First-principles data

Ti2SbS (R3m, no. 160), neutral Sb self-interstitial (Sb_i), 52-atom cell, from the pure elements | DFT-LDA (remark: doubtful: it includes the strain energy of another functional's geometry) | defect formation energy: 4.36 eV
CaIrFeGe2 (I-4m2, no. 119), substitutional Sc on the Ca site (Sc_Ca), 1 in 5 | PET-OMat-S (machine-learned potential) | substitution energy: 0.17 eV
Pd2AuBi (Fm-3m, no. 225) | r2SCAN meta-GGA | lattice constant a: 6.630 Å | density: 14.10 g/cm³ | mean distance to the nearest neighbour: 2.871 Å | shortest distance between two atoms: 2.871 Å
NbW, film, in (111) orientation,, about 7 Å thick | r2SCAN+SOC | calculated band gap: 0.00 eV
BaZrPd2Sb2(11-20) (P-3m1, no. 164), 6.8 Å film | DFT (PBEsol) | density of states within about 0.2 eV of the Fermi level: 0.664 states/eV per atom
FrLuSe2, film, in (11-20) orientation,, about 8 Å thick (on the ordered crystal's own axes), with Cs for the outermost Fr | BEEF-vdW | ionization energy: 4.42 eV
GeP (germanium phosphide), substitutional As on the P site (As_P) in a sheet, 1 in 18 | DFT (PBEsol) | substitution energy: 0.03 eV
Rh4Pt(100) (I4/m, no. 87), 9.0 Å film | r2SCAN meta-GGA | work function: 4.83 eV